monoclinic ZrO2 [P21/c], Al on Zr's site next to C on O's site, charge 0, spin 1/2, on the O site with 3 Zr at a mean 2.09 Å, about C1 symmetry, nucleus: Zr with 7 O at 2.06 to 2.29 Å and 1 C at 2.78 Å, 2.78 Å from the atom with the most spin by r2SCAN on HSE06 geometries (remark: this charge is never the stable one) -> CQ(⁹¹Zr) -26.6 MHz, integrated spin magnetization in the atom's Voronoi volume 0.045 electrons
HfZrO4 [Pc], Al on Hf's site next to W on Hf's site, polar orthorhombic phase, Hf and Zr in alternate (001) planes, charge 0, spin 1/2, about C1 symmetry, nucleus: Zr with 7 O at 2.01 to 2.35 Å, 3.46 Å from the atom with the most spin by r2SCAN on HSE06 geometries (remark: not checked against measurements) -> CQ(⁹¹Zr) -28.1 MHz